Calculated properties

tetragonal TiAg [P4/nmm], (1 0 0) face, 7.1 Å slab; EAM (force field); surface energy γ 1.30 J m⁻²
LiPt [P-6m2], (11-20) surface, 8.3 Å film; RPBE (remark: doubtful: it includes the strain energy of another functional's geometry); surface energy γ 1.29 J m⁻²
tetragonal BeZnO2 [I-42d], (1 1 0) face, 7.6 Å slab; DFT (PBE); surface energy γ 1.03 J m⁻²
trigonal PdAuCuSn2 [P3m1], (11-20) face, 6.7 Å slab; DFT (PBEsol); surface energy γ 0.84 J m⁻²